compound & case & functional & calculated direct gap E_g,dir [eV] \\
\hline
BiSb3Se2Te4 & two-dimensional crystal & HSE06 & 1.317 \\